First-principles data

Mn4Fe2AlPb (I4/mmm) by HSE06 → computed band gap 0.00 eV
SnSi5 (I-4m2), on the lattice of GeSi5 by v2-sregTM → computed band gap 0.15 eV